First-principles data

the reaction CH3F* → CH3* + F* on Cu(111) | optB88-vdW//rev-vdW-DF2 (remark: the same calculation in rev-vdW-DF2 missed its lab check) | E_TS − E_IS, with the adsorbed reactant as initial state: 1.29 eV | saddle-point energy with respect to the gaseous reactant: 1.06 eV
a-Al2O3 with an OH site density of 7.2 sites/nm², reaction [CH3O3S]* + Mo(CO)6 → [CH3O3S]Mo(CO)5* + CO at a full inhibitor layer of methanesulfonic acid (bound by MeSO3H + OH* → CH3SO3* + H2O; 3.6 per nm²), cell footprint 1.11 nm², gas pressure set to 10 Pa | transition-state theory on rev-vdW-DF2//r²SCAN+rVV10 (remark: not checked against measurements; one patch of a glass that a learned potential made; the slab has a lower form; with estimated vibrations) | Arrhenius activation energy for reaction from the adsorbed state (250 °C): 1.34 eV | log k (base 10, k in s⁻¹) for the surface reaction from the adsorbed state at 250 °C: 0.6 | log10 of the rate constant of the reverse reaction in s⁻¹ at 250 °C: 8.4 | decadic logarithm of the reaction probability per incident molecule at 250 °C: -13.8
HfO4Zr (P-1, #2), interstitial nitrogen, ordered alloy | DFT-HSE06 (remark: the guest may have taken a host atom's site) | nearest-neighbour distance d_NN of N (neighbour: Zr), charge -3: 2.07 Å
O substituting for one Al atom at a depth of 2.5 Å in Al/Sc-terminated Al3Sc(111), optimized geometry has O off its nominal site | rev-vdW-DF2 (remark: metastable, as the impurity lies lower away from the site) | h_O above the clean-surface top atomic plane: -1.48 Å | off-site relaxation distance of oxygen: 1.67 Å | distance from the oxygen atom to its nearest aluminum neighbor: 1.91 Å | distance from the oxygen atom to its nearest scandium neighbor: 2.11 Å | AIM atomic charge q_O: -1.63 e | largest host-lattice atomic displacement u_max: 0.75 Å
saddle point on the gas-phase reaction path from SiCl(CH3)3 + Si(OH)(NH2)3 to Si(CH3)3(OSi(NH2)3) + HCl, singlet path; second reactant: a molecular model of a silanol on nitride; surface modeled: silicon nitride | ωB97X-D3(BJ) | bond-breaking Si···Cl distance: 2.38 Å | Mayer bond order of the breaking Si–Cl bond: 0.69 | bond-breaking H···O distance: 0.98 Å | Mayer bond order of the breaking H–O bond: 0.86 | r_Si–O (forming bond): 2.03 Å | Mayer bond order of the developing silicon–oxygen bond: 0.53
Ru on the Co site at the Σ11 (113)[1-10] symmetric tilt grain boundary of fluorite-structured CoSi2, GB solute coverage = 1.07 atoms nm⁻² | DFT-r2SCAN | minimum Ru–Si separation: 2.44 Å | minimum Ru–Co separation: 2.78 Å | expansion normal to the boundary relative to the clean boundary: 0.04 Å
gas-phase dissociation Rh(acac)(C2H4)2⁺ → Rh(C2H4)2⁺ + acac, acac: acetylacetonato | ωB97M-V//ωB97X-D3(BJ) (remark: not checked against measurements; a ground state's spin is unsure) | dissociation energy (T = 0 K): 3.52 eV
pair of neutral Be and Y atoms in vacuum, lowest-energy state found, with respect to the isolated atoms | scalar-relativistic CCSD(T) (remark: not checked against measurements) | interatomic potential energy U(r) at r = 0.8 Å: 92.65 eV | interatomic potential energy U(r) at r = 0.9 Å: 60.58 eV | interatomic potential energy U(r) at r = 1 Å: 39.61 eV | interatomic potential energy U(r) at r = 1.1 Å: 26.10 eV | interatomic potential energy U(r) at r = 1.2 Å: 17.53 eV | interatomic potential energy U(r) at r = 2 Å: 1.244 eV
amorphous InGaZnO4, In atom (bonded to 6 O; 3.94 Å from the defect) at interstitial H (charge -1; as H on metal; nearest metals Zn at 1.7 Å, In at 1.9 Å, Zn at 2.4 Å, In at 3.1 Å and Ga at 3.5 Å) | DFT-r2SCAN (remark: not checked against measurements; a learned potential made the glass; usually not the lowest form at this charge; without the cell's charged background, about 0.2 eV higher per unit of positive charge; with the core hole its sign may differ) | In 1s binding energy shift in the initial-state approximation, relative to the In mean in the pristine film: 0.27 eV | defect-induced initial-state shift in the In 1s binding energy of the same atom: -0.09 eV
quartz (O2Si) (P3221, #154), zinc replacing silicon, charge -1, spin 1/2, about C2 symmetry, nucleus: O with 1 Si at 1.59 Å and 1 Zn at 1.86 Å, with the most spin, mean of 4 alike | r²SCAN on HSE06 geometries (remark: in a test radical the isotropic part was over 25% off the all-electron value) | ¹⁷O isotropic hyperfine coupling constant: -21.8 MHz | axial component of the ¹⁷O hyperfine tensor, (A∥ − A_iso)/2: -29.9 MHz
monoclinic (P21/c) ZrO2 with Gd on 12.5% of the cation sites, Ge on 6.25% of the cation sites and compensating vacancies on 3.12% of the O sites, stress-free, one quasi-random Zr26Gd4Ge2O62 cell | DFT-PBEsol (remark: not checked against measurements; the polar phase is strongly distorted) | total energy difference with respect to the polar Pca2_1 polymorph: -8.3 meV per formula unit
AlRu (Pm-3m, #221), free-standing 1.48 nm thick (110) film, 7 atomic layers thick, [001] transport direction, T = 300 K | DFT-r2SCAN (remark: not checked against measurements; magnetic here, unlike the bulk, perhaps spuriously; functionals differ widely on its moments) | Sharvin conductance per unit width with E_F shifted by -0.2 eV: 23.3 G₀/nm | Sharvin conductance per unit width with E_F shifted by -0.1 eV: 22.4 G₀/nm | Sharvin conductance per unit width with E_F shifted by +0.1 eV: 19.8 G₀/nm | Sharvin conductance per unit width with E_F shifted by +0.2 eV: 18.5 G₀/nm